Simulation summary

1. Al in #225, F randomly substituted for Al, N_defects/N_sites = 2.9/100: DFT (PBEsol) (remark: many defects may have changed form on relaxing) DOS at EF 0.40 states/(eV atom)
2. Ni2Si in #62, suspended (001)-oriented film, 1.75 nm in thickness,, slab of 30 atomic layers cleaved to leave Ni 0.64 Å above the underlying Si plane on each face: RPBE on rescaled r2SCAN geometries DOS at EF 0.527 states/(eV atom)
3. amorphous solid W30Si45C25, melt-and-quench method: LDA on PBEsol geometries (remark: some light atoms bonded to each other; a learned potential made the glass) DOS at EF 0.35 states/(eV atom)
4. Al3Zr in I4/mmm, free-standing 1.22 nm thick (101) film, D023 structure, 25 atomic layers, both faces Al-terminated and cut 0.49 Å above the next Al layer: RPBE on rescaled r2SCAN geometries DOS at EF 0.666 states/(eV atom)
5. Re in P63/mmc, free-standing 1.78 nm thick (0001) film, 8 atomic layers: PBEsol on rescaled r2SCAN geometries DOS at EF 0.568 states/(eV atom)
6. NiSi2 in #225, Cu randomly substituted for Si, 2.9 defects per 100 lattice sites, i.e. 4% of the Si sublattice: LDA on PBEsol geometries DOS at EF 0.28 states/(eV atom)
7. Pt2Si in #139, unsupported nanowire of diameter 1.09 nm with its axis along [100], made, Pt16Si8 per period, 24 atoms in total: PBEsol on rescaled r2SCAN geometries DOS at EF 0.544 states/(eV atom)
8. TiSi2 in #70, Nb randomly substituted for Ti, 6.2 defects per 100 lattice sites, i.e. 19% of the Ti sublattice: LDA on PBEsol geometries DOS at EF 0.29 states/(eV atom)
9. ZrN in #225, unsupported nanowire of diameter 0.62 nm with its axis along [111], made, Zr10N10 per period, 20 atoms in total: DFT (r2SCAN) (remark: magnetic here, unlike the bulk, perhaps spuriously; another spin state competes) smearing-broadened DOS(EF) for an in-gap Fermi level 0.0443 states/(eV atom)
10. AuAl2 in #225, unsupported nanowire of diameter 0.47 nm with its axis along [110], made, Al3Au per period, 4 atoms in total: DFT (r2SCAN) (remark: partly reconstructed from the ideal cut) DOS at EF 0.426 states/(eV atom)
11. PtAl2 in #225, random distribution of platinum vacancies, 5.8 defects per 100 lattice sites, i.e. 17% of the Pt sublattice: DFT (PBEsol) DOS at EF 0.40 states/(eV atom)
12. W in #229, Cr randomly substituted for W, N_defects/N_sites = 6.0/100: DFT (PBEsol) DOS at EF 0.48 states/(eV atom)
13. Rh in Fm-3m, free-standing 3.08 nm thick (111) film, 14 atomic layers, with 8 H atoms/nm² adsorbed in an ordered layer on the top face: RPBE on rescaled r2SCAN geometries (remark: functionals differ widely on its moments) DOS at EF per conductor atom 1.49 states/(eV atom)
14. TaSi2 in #180, unsupported nanowire of diameter 0.59 nm with its axis along [2-1-10], made, Ta3Si6 per period, 9 atoms in total: RPBE on rescaled r2SCAN geometries (remark: partly reconstructed from the ideal cut) DOS at EF 0.157 states/(eV atom)
15. amorphous solid Ni60Al15C25, melt-quenched, spin-polarised run started ferromagnetic: DFT (PBEsol) (remark: some light atoms bonded to each other; a learned potential made the glass) DOS at EF 0.43 states/(eV atom)
16. Ni in #225, unsupported nanowire of diameter 0.48 nm with its axis along [100], made, 6 atoms per unit cell: r2SCAN on rescaled PBEsol geometries DOS at EF 0.363 states/(eV atom)
17. Ta in #229, Zr randomly substituted for Ta, N_defects/N_sites = 12.0/100: DFT (PBEsol) DOS at EF 1.4 states/(eV atom)
18. NbAs in #109, suspended (001)-oriented film, 2.95 nm in thickness,, 20 atomic layers thick, inequivalent surfaces, Nb-terminated top covered by an ordered hydrogen overlayer at 8.3 atoms nm⁻²: PBEsol + non-self-consistent spin-orbit coupling on rescaled r2SCAN geometries (remark: functionals differ widely on its moments) DOS at EF per conductor atom 0.277 states/(eV atom)
19. NbSi2 in P6222, free-standing 1.18 nm diameter [2-1-10] nanowire, 36 atoms per repeat, as Nb12Si24: PBEsol + non-self-consistent spin-orbit coupling on rescaled r2SCAN geometries (remark: partly reconstructed from the ideal cut; functionals differ widely on its moments; its moments gain little, and may vanish with more k-points; run without spin, though it may be magnetic) DOS at EF 0.391 states/(eV atom)
20. MoP in P-6m2, free-standing 0.65 nm thick (11-20) film, 4 atomic layers, with 5.6 H atoms/nm² adsorbed in an ordered layer on the top face: PBEsol on rescaled r2SCAN geometries (remark: functionals differ widely on its moments) DOS at EF per conductor atom 0.792 states/(eV atom)
21. Mo3Si in #223, suspended (111)-oriented film, 0.74 nm in thickness,, atomic layers: 11, termination: Si on both faces: RPBE on rescaled r2SCAN geometries DOS at EF 0.860 states/(eV atom)